Compound  Space group  System  measured  Functional  Result
BeCd2HgS4  R3m  using the BeHgZn2S4 cell parameters  -  HSE  theoretical smallest direct gap 2.110 eV
Sr3V2O8  R-3m  -3.6% biaxial strain in the (0001) plane, other dimensions held  unstrained Sr3V2O8 (rhombohedral, R-3m): optical gap = 3.85 eV (fundamental absorption boundary, optical absorption)  mBJ  theoretical smallest direct gap 4.581 eV
AlF6LiRb2  P-3m1  -1% biaxial strain parallel to (11-20)  -  DD-PBE0+SOC  theoretical smallest direct gap 13.18 eV
orthorhombic perovskite O3SrZr  Pnma  +2% biaxial strain parallel to (001)  -  GGA-PBEsol  theoretical smallest direct gap 3.615 eV
Br4Ca2Cl2KNa  Amm2  -  -  r²SCAN+D4  theoretical smallest direct gap 5.178 eV
BIn2P3  I-4m2  uniaxial strain ε = +1.5% along [001]  -  DFT-LDA  theoretical smallest direct gap 0.280 eV
rock-salt InN  Fm-3m  +1% uniaxial strain along [111]  unstrained InN (P63mc): band gap = 0.69 eV  HISS  theoretical smallest direct gap 2.912 eV; energy difference ΔE with respect to the unstrained lattice 1.404 meV/atom; uniaxial stress σ (positive in tension) 3.685 GPa
AgHg2AlS4  I-42m  -  -  GGA-PBEsol  theoretical smallest direct gap 0.489 eV
isokite (CaFMgO4P)  -  [100]–[010] shear strain: +3.38%  -  GGA-PBEsol  theoretical smallest direct gap 5.744 eV
Ga2In3N8Sc3  P2/m  under biaxial strain of +2.4% in the (010) plane, other dimensions fixed  -  GGA-PBEsol  theoretical smallest direct gap 1.291 eV
CsKRb2Li4Te4  I4mm  -  -  r²SCAN+D4  theoretical smallest direct gap 2.950 eV
Al4GaP3Se3  Pmm2  -  -  AM05  theoretical smallest direct gap 1.119 eV